Computed values

Q: What does scalar-relativistic CCSD(T) give for an isolated neutral Pd–Hg atom pair (lowest electronic state found, relative to the separate atoms) (remark: not checked against measurements)?
A: The interaction potential at an internuclear distance of 1.5 Å is 35.70 eV, the interaction potential at an internuclear distance of 1.6 Å is 22.89 eV, the interaction potential at an internuclear distance of 1.8 Å is 8.735 eV, the interaction potential at an internuclear distance of 2 Å is 2.710 eV, the interaction potential at an internuclear distance of 2.2 Å is 0.325 eV and the interaction potential at an internuclear distance of 2.4 Å is -0.480 eV.

Task: estimate the scalar-relativistic ωB97M-V result for an isolated pair of neutral Sr and Rh atoms (lowest electronic state found, relative to the separate atoms) (remark: not checked against measurements).
Answer: interaction potential at an internuclear distance of 1.3 Å 42.75 eV, interaction potential at an internuclear distance of 1.4 Å 25.49 eV, interaction potential at an internuclear distance of 1.5 Å 14.59 eV, interaction potential at an internuclear distance of 1.6 Å 7.783 eV, interaction potential at an internuclear distance of 1.8 Å 1.191 eV and interaction potential at an internuclear distance of 2 Å -0.937 eV